{"compound": "uncharged aqueous species [Cd(C6H6O7)(H2O)3]", "system": "distorted octahedral, singlet, ligand bound by 1 alcohol OH and 2 carboxyl O, protonated at carboxyl O and coordinated alcohol O; ligand, in any protonation state: citrate", "method": "B3LYP-D4/C-PCM with no outer waters", "maximum harmonic vibrational wavenumber [1/cm]": 3826}
{"compound": "monoclinic HfO2", "space_group": "P21/c", "system": "C on O's site next to Mg on Hf's site, charge +1, spin 1/2, on the O site with 3 Hf at a mean 2.08 Å, about C1 symmetry, nucleus: C with 2 O at 1.41 to 1.43 Å, 1 Mg at 2.16 Å and 2 Hf at 2.40 to 2.66 Å, part of the defect and with the most spin", "method": "PBEsol on HSE06 geometries", "isotropic ¹³C hyperfine coupling constant [MHz]": 57.2, "b(¹³C) (where A∥ = a + 2b) [MHz]": 60.2, "spin density integrated over the atom's Voronoi cell [electrons]": 0.542}
{"compound": "beta-Ga2O3", "space_group": "C2/m", "system": "As on O's site, on the 4i site with 3 Ga neighbours at a mean 1.87 Å", "method": "r²SCAN", "remark": "this charge state isn't settled", "nearest-neighbour As–O distance, charge state +7 [Å]": 1.73, "As dopant offset from the lattice site at q = +7 [Å]": 2.45}
{"compound": "RuSi", "space_group": "Pm-3m", "system": "vacancy-assisted Na migration, substituting for Ru, as a complex with a vacant Ru site", "method": "r²SCAN", "q_Bader(Na) at the transition state [e]": 0.75, "m_Na at the TS [μ_B]": 0, "relaxation volume at the saddle point [Å^3]": 9.2, "minimum Na-Si distance at the transition state [Å]": 2.56, "minimum Na-Ru distance at the transition state [Å]": 2.88}
{"compound": "amorphous InGaZnO4 slab, bare before 6.0 HBr per nm² were added", "system": "recoil ejection of Br from the surface, outermost Br atom with 1 Br-Zn bond to the surface, recoil along the outward surface normal, 1.16 nm² cell, 0 K", "method": "RPBE on r²SCAN geometries", "remark": "not checked against measurements; a learned potential made the glass", "energy required to fully detach neutral Br without re-optimisation of any atomic positions [eV]": 3.42}
{"compound": "gaseous Al(CH3)Cl2", "system": "partial pressure 10 Pa in 100 Pa of N2", "method": "unimolecular rate theory on r²SCAN-D4//PBE0-D3(BJ)", "remark": "the same calculation in ωB97M-V missed its lab check on main-group rates", "log k upper limit (base 10, k in s⁻¹) for total one-step unimolecular decomposition at 100 °C": -27.7}
{"compound": "4H-SiC", "space_group": "P6_3mc", "system": "P–Be complex (P_C–Be_Si), 4H polytype, charge -1, on the Si site with 4 C at 1.89 to 1.90 Å and the C site with 4 Si at 1.89 Å, atom: Be with 3 C at 1.85 to 1.86 Å and 1 P at 2.05 Å, part of the defect", "method": "r²SCAN ΔSCF", "remark": "such values missed their lab check, which had only other elements; functionals differ on Be's initial-state shifts", "Be 1s initial-state CLS vs. Be_Si (q = -2) [eV]": 0.25, "final-state screening term in ΔEB(Be 1s) relative to Be_Si(q = -2) [eV]": -0.06}
{"compound": "bare anatase TiO2(101)", "system": "etch step F2(g) → F (on 1 O) + F (on 1 Ti) (F2 breaking its F-F bond), 1.16 nm² cell", "method": "transition-state theory on HSE06-D3(BJ)//r²SCAN+rVV10", "remark": "not checked against measurements", "log10 of the reaction rate per free site in s⁻¹ from the gas phase at 1 Torr and 25 °C": 2.2, "log10 of the reaction rate per free site in s⁻¹ from the gas phase at 1 Torr and 250 °C": 2.5, "log10 of the reaction rate per free site in s⁻¹ from the gas phase at 1 Torr and 600 °C": 2.8, "log base 10 of the per-second reaction rate constant of the adsorbed species at 25 °C": 10.4}
{"compound": "AlTiN2", "space_group": "I4_1/amd", "system": "He diffusing interstitially, along the fastest direction [001], He pressure of 1 bar, assuming a dilute solution and no compound formation", "method": "r²SCAN + harmonic transition-state theory", "remark": "not checked against measurements", "log10 permeability in atoms/(m·s) at 100 °C": -58.7, "log10 permeability in atoms/(m·s) at 400 °C": -25.4, "log10 permeability in atoms/(m·s) at 800 °C": -10.0}
{"compound": "Al3Ti", "space_group": "I4/mmm", "system": "Re-for-Al substitution (Re_Al), lowest-energy inequivalent site", "method": "PBEsol on r²SCAN geometries", "remark": "not checked against measurements", "solution energy of Re relative to bulk Re and bulk Al [eV]": 1.00}
{"compound": "Si0.5Ge0.5(100)-(2×1) with the dangling bond of every dimer atom saturated by one Cl", "system": "C atom (in C5H5; bonded to H and 2 C; one of 3 alike) of reacted MgCp2 (turned into C10H10ClMg (with Cl from the slab, on Cl and Si)), adsorbed at an areal density of 0.82/nm²", "method": "PBEsol ΔSCF on r²SCAN+rVV10 geometries", "remark": "its lab check passed, but had no case like this; one random arrangement of the alloy; other products may be lower; less sure, as electrons probably drifted into a level that the hole pulls down", "binding energy Eb of the carbon 1s level with respect to the vacuum level of the surface without adsorbates (calibrated to one measured line) [eV]": 289.67}
{"compound": "reaction Cu(dmap)2(g) + 2 Al(CH3)3(g) → Cu(s) + 2 Al(dmap)(CH3)2(g) + 2 CH3(g)", "system": "dmap: 1-dimethylamino-2-propoxide", "method": "optB88-vdW//rev-vdW-DF2", "remark": "this method missed its lab check, putting depositions too far uphill", "electronic reaction energy ΔEr [eV]": -1.30, "reaction free energy at 200 °C with each gas at 1 bar [eV]": -1.83, "reaction free energy at 300 °C with each gas at 1 bar [eV]": -1.92, "reaction free energy at 400 °C with each gas at 1 bar [eV]": -2.01}
{"compound": "H interstitial near where Al2O3 meets the (0001) face of Al0.25Ga0.75N", "system": "in a-Al2O3, 4.8 Å from interface 1 with the Ga face (0001) of Al0.25Ga0.75N, relaxed with 1 O bond(s) at charge +1 and 1 Al bond(s) at charge -1", "method": "HSE", "remark": "one site in one model; one charge is only metastable; the H stays a proton, with its electrons on the stack's own atoms; this method missed its lab check", "defect transition level above the valence band of Al0.25Ga0.75N for charge 0 → +1, without lattice relaxation after the transition [eV]": 2.76, "reorganization energy in the final charge state, q = 0 → +1 [eV]": 1.90, "mass-weighted displacement ΔQ between charge states +1 and 0 [amu^½ Å]": 3.4}
{"compound": "amorphous multicomponent oxide with In, Ga and Zn cations in a mole ratio of 2:1:2", "system": "O atom (bonded to 2 In and 2 Zn; to 2 In and 1 Zn without the defect; 3.86 Å from the defect) at interstitial H (charge +1; as a hydroxyl; nearest metals In at 2.6 Å, In at 2.7 Å, Ga at 2.7 Å, In at 2.8 Å and In at 3.0 Å)", "method": "r²SCAN", "remark": "not checked against measurements; a learned potential made the glass; without the cell's charged background, about 0.2 eV higher per unit of positive charge; with the core hole its sign may differ", "initial-state contribution to the O 1s binding energy shift from the average over O atoms in the defect-free film [eV]": -0.08, "initial-state chemical shift of the O 1s XPS binding energy from the same atom's defect-free value [eV]": 0.40}
{"compound": "diamond(100)-(2×1), with one H on each dimer atom", "system": "etch step (*C)2(*CH)CH + F(g) → (*C)2(*CH)C• + HF(g) (F• taking H), 1.01 nm² cell", "method": "ωB97M-V//r²SCAN+rVV10", "remark": "not checked against measurements", "ΔE (separated reactants → separated products) [eV]": -1.22}
{"compound": "bare β-Si3N4 (0001) surface", "system": "surface Si atom (bonded to 3 N, and to F of the adsorbate; 0.4 Å below the adsorbate-free surface's top heavy atom; one of 2 alike) beside intact adsorbed SiF4, adsorbed at an areal density of 0.67/nm²", "method": "PBEsol ΔSCF on r²SCAN+rVV10 geometries", "remark": "its lab check passed, but had no case like this; the surface is metastable, as it has a lower form; partly dissociated, with a bond stretched by over 18%; at best metastable, as a reacted form is lower", "binding energy Eb of the silicon 2p3/2 level with respect to the vacuum level of the surface without adsorbates (calibrated to one measured line) [eV]": 107.58, "Si 2p3/2 chemical shift referenced to the substrate's own Si 2p3/2 line [eV]": 0.86}
{"compound": "W on the Al site at the coincidence interface between RuAl(110) and Ta-terminated TaN(0001) in the WC structure", "system": "solute occupying the most open Al site, one per 1.51 nm², surface cells matched 6:10, rotated by 24.7°, TaN strained 1.6% and -0.5%", "method": "r²SCAN", "remark": "not checked against measurements; an idealized interface, with no sites tried inside the TaN", "segregation energy E_seg (zero: solute substituting in bulk RuAl, negative: bound) [eV]": 0.67}
{"compound": "3C-GaP", "system": "Cu-for-Ga substitution (Cu_Ga), charge -1, spin 1/2, about C1 symmetry, nucleus: P with 1 Cu at 2.30 Å and 3 Ga at 2.34 to 2.36 Å, 2.3 Å from the atom with the most spin", "method": "r²SCAN on HSE06 geometries", "remark": "the isotropic part lacks core polarization", "³¹P isotropic hyperfine interaction a_iso [MHz]": 229, "³¹P anisotropic hyperfine coupling constant b (A∥ = a + 2b) [MHz]": 71.5}
{"compound": "O vacancy with 2 neighboring O replaced by 2 N, near the a-ZrO2/a-Al2O3 interface", "system": "z = 0.1 Å into amorphous Al2O3, with z = 0 at interface 1", "method": "HISS", "remark": "one site in one model; involves a charge at which two N have bonded as N2 or its anion; a nearby site is lower; a lower state of another sort isn't counted; includes a wider rearrangement of the stack; an unsure charge correction; the same calculation in HSE06 missed its lab check", "(+6/+4) charge transition level above the VBM of amorphous ZrO2 [eV]": 2.75}
{"compound": "amorphous Ga-Zn-O with Ga:Zn = 1:1", "system": "Ga atom (bonded to 4 O at 1.78 to 1.92 Å), pristine structure from quench run 6", "method": "r²SCAN with semicore states", "remark": "such values missed their lab check; a learned potential made the glass", "C_Q(⁷¹Ga) [MHz]": 29.9}
{"compound": "the reaction SiH4* → SiH3* + H* on Si-terminated PtSi(011) (axes b < a < c) precovered with 17.7 Pt per nm²", "system": "1.58 nm² cell", "method": "rev-vdW-DF2", "remark": "not checked against measurements; an adsorbed state may be short-lived; it may split as it lands; a bond is so stretched that an adsorbate may be little more than its pieces", "reaction energy with each species adsorbed separately [eV]": -1.86}
{"compound": "amorphous In-Ga-Zn oxide (In:Ga:Zn = 1:4:1)", "system": "Ga atom (bonded to 4 O at 1.83 to 1.95 Å) (the 2nd highest in coupling of 3 such), defect-free, quenched sample 7", "method": "r²SCAN with semicore states", "remark": "such values missed their lab check; a learned potential made the glass", "C_Q(⁷¹Ga) [MHz]": 20.3}
{"compound": "BN", "space_group": "F-43m", "system": "S on N's site next to a vacancy of B, charge -1, spin 1/2, about C3v symmetry, nucleus: B with 3 N at 1.54 to 1.57 Å and 1 S at 1.84 Å, 1.84 Å from the atom with the most spin, mean of 3 alike", "method": "HSE", "remark": "in a test radical the isotropic part was over 25% off the all-electron value", "smallest-magnitude principal value of the ¹¹B hyperfine tensor [MHz]": -0.40, "intermediate-magnitude principal value of A(¹¹B) [MHz]": -4.29, "¹¹B principal hyperfine component Azz (largest in magnitude) [MHz]": -4.71, "core-polarization contribution to the ¹¹B isotropic hyperfine coupling constant [MHz]": -0.16}
{"compound": "amorphous multicomponent oxide with In, Ga and Zn cations in a mole ratio of 2:3:1", "system": "O atom (neighbours Ga at 1.85 Å (which has 4 O), Ga at 1.95 Å (5 O), Ga at 1.96 Å (4 O)), defect-free quenched configuration #3, spectral broadening 1 eV, measured ZnO peak used as the energy calibration standard", "method": "LAK with a full core hole on r²SCAN geometries", "remark": "not checked against measurements; a learned potential made the glass", "cross section at the 1st of 3 maxima in the O K-edge NEXAFS spectrum [Mb]": 1.09, "peak absorption cross section at the oxygen K edge (2nd peak out of 3) [Mb]": 0.84, "O K-edge absorption cross section at the 3rd of 3 peaks [Mb]": 0.65}
{"compound": "ZnTe (F-43m) with Br replacing 3.12% of the Te atoms (5.6×10²⁰ cm⁻³)", "system": "neutral dopant repeated periodically, cell clamped at the dopant-free r2SCAN+rVV10 lattice, SO coupling ignored", "method": "LAK on r²SCAN geometries", "remark": "the same calculation in HSE06 missed its lab check", "calculated shift in bandgap energy from the undoped to the doped crystal (host-like band edges) [eV]": -0.178}
{"compound": "amorphous multicomponent oxide with In, Ga and Zn cations in a mole ratio of 2:1:1", "system": "Zn atom (bonded to 4 O; 3.96 Å from the defect) at an O vacancy with one H 2.2 Å away (charge -1; as H on metal; the missing O was bonded to 1 In and 2 Ga; the metals nearest to the vacant site are Ga at 1.0 Å, Ga at 1.8 Å, In at 2.7 Å, In at 3.0 Å and Zn at 3.4 Å)", "method": "r²SCAN", "remark": "not checked against measurements; a learned potential made the glass; metals trap two of the electrons, and in HSE06 such forms are almost never as stable as charge +1; without the cell's charged background, about 0.2 eV higher per unit of positive charge; with the core hole its sign may differ", "initial-state contribution to the Zn 1s binding energy shift from the average over Zn atoms in the defect-free film [eV]": 0.25, "initial-state chemical shift of the Zn 1s XPS binding energy from the same atom's defect-free value [eV]": -0.24}
{"compound": "ZnO(0001) (wurtzite, hydroxylated, 5.6 bridging OH/nm²)", "system": "O atom (in HO2; bonded to O, and to 2 Zn of the surface) of the adsorbed product of the step OH* + H2O2 → OOH* + H2O, adsorbed at an areal density of 0.92/nm²", "method": "r²SCAN on r²SCAN+rVV10 geometries", "remark": "the slab has an unscreened polarization field; the product may have lower forms; less sure, as electrons probably drifted into a level that the hole pulls down", "atoms-in-molecules (AIM) charge on O with the core vacancy present and its charge counted [e]": -0.35, "adsorbate Bader electron gain in the core-hole state (overstates charge transfer)": 0.44}
{"compound": "aqueous cleavage of the Ge-Ge bond of Ge(OGeH3)3-GeH3 (a cluster model of germanium under its native oxide) by F⁻", "system": "microsolvated by 3 extra waters, 1 mol/L etchant, associative route", "method": "r²SCAN-D4/SMD//B3LYP-D4", "remark": "this method missed its lab check", "Gibbs energy change ΔG for forming the prereaction complex from the separated reactants at 25 °C [kJ mol⁻¹]": 27.9, "Gibbs free energy change at 25 °C from the separated reactants to transition state 1 (Ge-F bond-forming step) [kJ mol⁻¹]": 41.2, "ΔG(INT1, adduct) at 25 °C relative to separated reactants [kJ mol⁻¹]": 28.5, "relative free energy of the bond-cleaved second intermediate bearing a new group on its center (25 °C, sum of isolated reactants set to zero) [kJ mol⁻¹]": 126.0, "free-energy change for forming the third intermediate (cleaved bond, new group at the reaction centre) from the separated reactants at 25 °C [kJ mol⁻¹]": 100.1, "free energy of the H-transfer transition state TS4 relative to the isolated reactants at 25 °C [kJ mol⁻¹]": 98.2}
{"compound": "Rh(Me-amd)(CO)2 adsorbed on Rh(111) precovered with 10.2 Si per nm²", "system": "1.57 nm² cell, Me-amd: N,N'-dimethylacetamidinate", "method": "RPBE//rev-vdW-DF2", "remark": "the same calculation in rev-vdW-DF2 missed its lab check on clean surfaces; the surface itself rearranges", "ΔE_ads (negative for stable adsorption) [eV]": -1.77}
{"compound": "Zn_Zr in a-Ru50Zr50", "system": "sample mean, one value per site", "method": "r²SCAN", "remark": "this method missed its lab check; a learned potential made the glass; only 1 site gave a value; sites were chosen for an easy hop of the host's atom", "activation energy of the vacancy hop relative to that of Zr itself (difference in barriers minus vacancy binding) [eV]": -0.03}
{"compound": "monoclinic ZrO2", "space_group": "P21/c", "system": "Ta on Zr's site, net spin 0 μB at charge +1 and 1 μB at charge 0", "method": "r²SCAN", "remark": "this method missed its lab check", "charge-state transition level (+1/0) referenced to the VBM [eV]": 3.87, "charge-state transition level (+1/0) under the CBM [eV]": 0.28}
{"compound": "B3-type ZnO:Ce with cation-site occupancies of 4.17% Ce and 4.17% compensating vacancies", "system": "unstressed, disorder represented by a single Zn44Ce2O48 quasirandom cell", "method": "r²SCAN+rVV10", "effective coordination number around Zn": 4.0, "d_mean(Zn), bond length [Å]": 1.965, "effective coordination number around Ce": 4.8, "d_mean(Ce), bond length [Å]": 2.229, "effective coordination number around O": 3.8, "d_mean(O), bond length [Å]": 1.970}